Simulation summary

r²SCAN+rVV10 gives the rubidium rhodium oxide Rb8Rh3O8 (C2/m, No. 12) a plasma frequency of 0.53 eV, a root-mean-square Fermi velocity of 0.62 ×10⁵ m/s, a resistivity–mean free path product (ρλ) of 116 ×10⁻¹⁶ Ω m², a smallest principal plasma frequency of 0.02 eV, a maximum plasma frequency of 0.88 eV and a ρλ product along the best axis of 42.7 ×10⁻¹⁶ Ω m². r²SCAN+rVV10 gives La8As3Te4S (R-3m) a plasma frequency of 2.92 eV, a root-mean-square Fermi velocity of 4.89 ×10⁵ m/s, a resistivity–mean free path product (ρλ) of 30.1 ×10⁻¹⁶ Ω m², a smallest principal plasma frequency of 2.42 eV, a maximum plasma frequency of 3.14 eV and a ρλ product along the best axis of 26.7 ×10⁻¹⁶ Ω m². r2SCAN gives the lanthanum nickel tin nitride La2NiSnN (P2_1/m, No. 11) a plasma frequency of 2.02 eV, a root-mean-square Fermi velocity of 3.21 ×10⁵ m/s, a resistivity–mean free path product (ρλ) of 41.8 ×10⁻¹⁶ Ω m², a smallest principal plasma frequency of 0.88 eV, a maximum plasma frequency of 3.08 eV and a ρλ product along the best axis of 19.1 ×10⁻¹⁶ Ω m². r2SCAN gives B2 TbCd a plasma frequency of 4.02 eV, a root-mean-square Fermi velocity of 3.80 ×10⁵ m/s, a resistivity–mean free path product (ρλ) of 13.2 ×10⁻¹⁶ Ω m² and a charge-current spin polarization Pj of -6 %. r2SCAN gives the calcium palladium tin germanide Ca2Pd5SnGe2 (P4/mbm, No. 127) a plasma frequency of 3.86 eV, a root-mean-square Fermi velocity of 4.92 ×10⁵ m/s, a resistivity–mean free path product (ρλ) of 18.4 ×10⁻¹⁶ Ω m², a smallest principal plasma frequency of 3.13 eV, a maximum plasma frequency of 5.01 eV and a ρλ product along the best axis of 12.4 ×10⁻¹⁶ Ω m². r2SCAN predicts that the lanthanum iridium germanide La2IrGe3 (Fmmm, No. 69) has a plasma frequency of 1.79 eV, a root-mean-square Fermi velocity of 2.96 ×10⁵ m/s, a resistivity–mean free path product (ρλ) of 51.8 ×10⁻¹⁶ Ω m², a smallest principal plasma frequency of 1.74 eV, a maximum plasma frequency of 1.88 eV and a ρλ product along the best axis of 48.4 ×10⁻¹⁶ Ω m². r2SCAN predicts that Y8C3NS4 (R-3m) has a plasma frequency of 3.12 eV, a root-mean-square Fermi velocity of 7.01 ×10⁵ m/s, a resistivity–mean free path product (ρλ) of 35.8 ×10⁻¹⁶ Ω m², a smallest principal plasma frequency of 2.97 eV, a maximum plasma frequency of 3.19 eV and a ρλ product along the best axis of 34.6 ×10⁻¹⁶ Ω m². r2SCAN predicts that intermetallic MgVFe4 (F-43m, No. 216) has a plasma frequency of 3.92 eV, a root-mean-square Fermi velocity of 5.00 ×10⁵ m/s, a resistivity–mean free path product (ρλ) of 17.6 ×10⁻¹⁶ Ω m² and a charge-current spin polarization Pj of 63 %.